Relaxed structures from a DFT study of these cases:
- a Ga dangling bond (backed by three N) with added OH near the interface of Si3N4 on the polar faces of GaN
- a Ga dangling bond (backed by three N) near the interface of Si3N4 on the polar faces of GaN

They can include metastable forms and reference structures, such as a clean host or a free molecule. Learned potentials proposed many of the starting structures, and made any amorphous part.

A periodic cell (Ga75H21N146OSi50), relaxed in HSE06:
293
Lattice="11.4786 0 0 -0.4415 11.4701 0 -0.2932 -0.2245 23.9293" pbc="T T T"
H 7.245 10.296 0.021
N 10.162 1.231 0.445
N 0.03 6.629 0.538
N 9.184 4.404 0.684
N 6.995 1.965 0.812
N 3.841 2.714 0.836
N 0.763 3.566 0.834
N 6.133 4.982 0.761
N 2.168 8.857 0.833
N 10.539 9.636 0.787
N 4.306 11.088 0.776
N 1.687 0.432 0.857
N 3.058 5.777 0.88
N 8.306 7.357 0.926
N 5.267 8.078 0.896
N 7.418 10.401 1.008
Ga 8.74 2.5 1.252
Ga 10.135 7.84 1.348
Ga 9.232 10.971 1.316
Ga 6.532 0.27 1.446
Ga 0.405 1.681 1.359
Ga 5.693 3.173 1.406
Ga 10.952 4.875 1.412
Ga 4.755 6.261 1.415
Ga 1.782 7.029 1.363
Ga 0.842 10.182 1.39
Ga 3.378 0.901 1.451
Ga 2.584 4.083 1.463
Ga 7.847 5.562 1.455
Ga 3.918 9.337 1.491
Ga 7 8.614 1.561
N 0.355 1.743 3.336
N 8.798 2.506 3.268
N 10.968 4.834 3.334
N 1.692 7.09 3.349
N 10.106 7.846 3.31
N 9.22 10.938 3.295
N 6.535 0.195 3.398
N 3.478 0.947 3.402
N 5.655 3.263 3.366
N 2.57 4.001 3.405
N 7.876 5.551 3.376
N 4.817 6.317 3.384
N 3.911 9.363 3.409
N 0.815 10.122 3.362
N 7.004 8.612 3.463
Ga 1.684 0.451 3.979
Ga 10.092 1.237 3.988
Ga 7.013 1.996 3.951
Ga 3.903 2.735 4.022
Ga 0.803 3.511 3.993
Ga 9.212 4.269 3.977
Ga 6.104 5.03 4.018
Ga 3.025 5.807 3.976
Ga -0.051 6.602 4.013
Ga 8.352 7.334 4.016
Ga 2.124 8.86 4.017
Ga 10.53 9.646 3.971
Ga 7.456 10.427 4.004
Ga 5.231 8.083 4.057
Ga 4.347 11.156 4.051
N 7.006 1.986 5.923
N 0.809 3.513 5.948
N 9.215 4.277 5.927
N 3.023 5.806 5.942
N 10.527 9.645 5.929
N 1.69 0.456 5.954
N 10.092 1.223 5.951
N 3.905 2.744 5.971
N 6.116 5.033 5.959
N -0.065 6.584 5.959
N 8.344 7.344 5.957
N 5.229 8.095 5.991
N 2.133 8.872 5.964
N 7.454 10.413 5.955
N 4.347 11.156 5.994
Ga 6.563 0.208 6.595
Ga 3.452 0.965 6.607
Ga 0.38 1.732 6.61
Ga 8.761 2.495 6.574
Ga 5.675 3.244 6.587
Ga 2.58 4.025 6.589
Ga 10.978 4.791 6.583
Ga 7.884 5.554 6.563
Ga 4.785 6.299 6.597
Ga 1.714 7.084 6.59
Ga 10.103 7.877 6.599
Ga 7.005 8.625 6.577
Ga 3.896 9.37 6.609
Ga 0.809 10.146 6.605
Ga 9.216 10.908 6.602
N 8.754 2.503 8.525
N 5.669 3.238 8.538
N 2.582 4.021 8.547
N 10.989 4.795 8.535
N 7.88 5.567 8.5
N 4.79 6.288 8.545
N 1.718 7.086 8.534
N 10.108 7.904 8.549
N 6.997 8.629 8.522
N 3.893 9.355 8.549
N 6.554 0.195 8.557
N 3.459 0.966 8.559
N 0.389 1.729 8.585
N 0.815 10.137 8.572
N 9.214 10.905 8.56
Ga 9.204 4.301 9.124
Ga -0.054 6.603 9.137
Ga 8.334 7.355 9.121
Ga 5.236 8.081 9.141
Ga 1.72 0.43 9.235
Ga 10.073 1.227 9.165
Ga 6.993 1.98 9.185
Ga 3.9 2.751 9.206
Ga 0.836 3.525 9.215
Ga 6.129 5.017 9.156
Ga 3.015 5.8 9.198
Ga 2.134 8.857 9.219
Ga 7.447 10.398 9.193
Ga 4.327 11.139 9.171
Ga 10.546 9.68 9.279
N 9.199 4.341 11.049
N 8.344 7.377 11.037
N 10.048 1.248 11.1
N 6.142 4.982 11.109
N 3.005 5.801 11.145
N -0.061 6.635 11.058
N 5.248 8.043 11.079
N 4.291 11.087 11.106
N 1.735 0.41 11.198
N 6.994 1.963 11.154
N 3.897 2.756 11.162
N 0.832 3.537 11.215
N 2.143 8.833 11.179
N 7.438 10.397 11.165
N 10.553 9.744 11.312
Ga 6.482 0.158 11.721
Ga 0.364 1.699 11.678
Ga 8.775 2.567 11.698
Ga 10.959 4.868 11.652
Ga 7.873 5.622 11.716
Ga 4.798 6.247 11.708
Ga 10.09 7.899 11.733
Ga 7.001 8.588 11.707
Ga 3.931 9.278 11.745
Ga 3.49 0.954 11.836
Ga 5.666 3.214 11.771
Ga 1.673 7.052 11.817
Ga 2.608 4.05 11.92
Ga 9.142 11.014 11.879
Ga 0.921 10.111 12
H 3.651 1.079 13.42
O 0.145 1.311 13.438
N 6.107 0.022 13.558
N 8.945 2.946 13.552
N 10.795 5.194 13.586
N 8.084 5.767 13.631
N 5.008 6.083 13.605
N 9.992 7.811 13.63
N 6.979 8.266 13.595
N 1.396 7.122 13.74
N 4.055 8.667 13.742
N 2.937 4.262 13.803
N 9.021 -0.011 13.939
H 0.965 1.125 13.929
N 5.571 3.12 13.879
H -0.019 4.534 14.015
N 1.558 9.803 13.97
H 6.541 3.383 14.09
Si 9.154 4.565 14.081
H 4.262 9.599 14.128
Si 8.398 7.406 14.151
Si 5.492 7.593 14.194
Si -0.224 6.829 14.266
H 0.356 2.69 14.438
Si 4.54 4.633 14.364
Si 2.381 8.327 14.482
H 9.33 10.972 14.474
Si 5.64 1.343 14.608
Si 6.963 11.175 14.626
Si 8.864 1.705 14.713
N 0.533 3.398 15.166
N 7.28 1.37 15.297
Si 2.158 3.897 15.275
Si 0.893 10.559 15.283
N 1.548 0.769 15.542
N 9.202 4.324 15.748
N 10.673 10.638 15.702
N 4.676 0.468 15.913
N 3.359 2.735 15.854
N 5.693 7.638 15.905
N 8.466 7.848 15.859
N 6.588 10.166 15.928
N 10.086 1.832 15.955
N -0.394 6.781 16.017
N 4.694 4.826 16.093
Si 10.605 3.457 16.188
N 2.806 8.031 16.172
Si -0.106 0.797 16.297
Si 3.046 1.17 16.298
H 9.035 5.111 16.358
N 1.941 5.244 16.408
Si 7.036 8.58 16.438
Si 9.802 7.576 16.902
Si 4.378 7.92 16.899
N 1.281 9.999 16.916
Si 5.278 10.858 16.923
Si 4.527 3.337 16.988
H 6.415 2.054 17.074
Si 3.435 5.388 17.207
Si 0.485 5.743 17.158
Si -0.367 10.191 17.321
N 4.246 9.57 17.523
N 11.061 4.212 17.625
Si 2.514 9.146 17.609
N 5.684 2.353 17.724
H 6.81 6.045 17.847
N 2.603 1.346 17.939
N 10.294 8.905 17.948
N -0.136 0.309 18.02
N 9.399 6.427 18.095
N 4.058 6.693 18.103
N 6.846 0.115 18.177
N 3.495 3.999 18.209
N 7.082 8.764 18.153
H 2.055 0.605 18.348
N 0.602 6.742 18.591
H 8.759 2.135 18.656
Si 7.93 5.987 18.802
Si 2.676 2.723 18.947
Si 7.369 10.356 18.88
N 9.651 2.203 19.137
Si 10.062 3.885 19.063
Si 5.903 1.272 19.154
N 8.357 4.423 19.345
N 2.115 8.836 19.342
Si 10.367 0.68 19.432
Si 10.568 6.509 19.379
N 8.978 10.668 19.505
Si 10.105 9.29 19.646
Si 6.503 8.119 19.718
Si 4.276 6.271 19.823
Si 1.603 7.257 19.941
N 4.98 -0.073 19.955
N 1.302 3.024 19.971
N 3.818 2.287 20.127
N 10.932 4.975 20.084
N 5.428 4.898 20.179
N 2.565 5.854 20.273
N 7.498 6.855 20.251
N 9.897 7.767 20.325
N 4.896 7.919 20.269
N 6.641 9.747 20.317
N 6.399 2.474 20.366
Si 7.112 4.04 20.44
N 2.142 0.312 20.509
Si 1.128 4.652 20.615
N -0.024 9.883 20.59
Si 1.722 10.056 20.579
Si 3.776 0.725 20.803
Si 4.898 3.359 20.76
Si 4.785 9.734 20.801
N 10.995 0.928 21.146
Si 1.135 1.595 21.057
H -0.379 10.697 21.105
Si 8.69 7.366 21.472
H 0.152 8.216 21.502
N 0.697 7.356 21.552
N 3.144 9.883 21.67
Si 7.265 10.087 21.914
N 8.373 0.273 22.154
N 7.364 4.296 22.176
N 0.775 4.824 22.324
N 8.2 8.736 22.323
N 4.52 3.628 22.416
N 9.544 6.02 22.363
N 5.534 10.143 22.4
H 7.569 0.816 22.486
N 4.077 0.933 22.477
Si 9.809 1.252 22.508
N 1.678 2.298 22.54
N 10.123 3.027 22.525
H 5.491 6.113 22.562
Si -0.169 6.228 22.643
Si 8.97 4.39 22.839
Si 5.788 4.716 22.94
Si 3.429 2.401 23.045
Si 0.38 3.347 23.042
Si 4.057 10.824 22.956
H 1.93 8.634 23.743
H 10.176 9.395 23.698
H 7.962 7.293 23.847
H 5.014 7.907 23.808
